Computed values

Compound; Case; Method; Remark; Result
bare α-quartz SiO2(0001), closed by siloxane bridges; "band of the N-C stretch of CH3 bonded to N (mixed with the C-C stretch of CH3 bonded to C; N-C stretch of CH2 bonded to C and N; 5 modes per cell) at the reacting site after the step Hf(NEtMe)4 → Hf(NEtMe)3* + NEtMe*, 1.4 nm² cell"; r2SCAN+rVV10; "such values missed their lab check in r2SCAN+rVV10; the product may have lower forms"; harmonic wavenumber (intensity-weighted mean) 995 cm-1
Mo(110), with half a layer of O in threefold hollows (2×1); "band of the antisymmetric deformation of CH3 bonded to Si (mixed with the antisymmetric deformation of CH3 bonded to N; umbrella of CH3 bonded to N; 7 modes per cell) at the reacting site after the step SiMe3(NMe2) → SiMe3* + NMe2*, 1.1 nm² cell"; r2SCAN+rVV10; "such values missed their lab check in r2SCAN+rVV10; the product may have lower forms"; "harmonic wavenumber (intensity-weighted mean) 1446 cm-1; harmonic wavenumber with D in place of H 1043 cm-1"
hydroxylated (1̄11) face of monoclinic-phase HfO₂ with singly coordinated OH at 2.3 nm⁻² and bridging OH at 2.3 nm⁻²; gain peak (mostly the O-H stretch of hydrogen-bonded OH bonded to two Hf) in the infrared difference spectrum (after less before, reacting groups only, field normal to the surface, 20 cm-1 line width) of the step O-H* + HfCp2Cl2 → O-Hf(C5H5)2Cl* + HCl, lateral cell size 1.3 nm²; r2SCAN+rVV10; "such values missed their lab check in r2SCAN+rVV10; other bonds also changed, which the equation doesn't show; the product may have lower forms"; harmonic wavenumber 3418 cm-1
β-Si₃N₄(0001) surface terminated with 6.0 NH₂ and 6.0 NH per nm²; "band of the bend of NH bonded to two Si (the lower in wavenumber of 2 such; one mode per cell) at the reacting site before the step N-H* + Ru(EtCp)(dmpd) → N-Ru(EtCp)* + Hdmpd (dmpd = 2,4-dimethylpentadienyl), lateral cell size 1.5 nm²"; r2SCAN+rVV10; "such values missed their lab check in r2SCAN+rVV10; less sure, as it couples to atoms that were held"; harmonic wavenumber 772 cm-1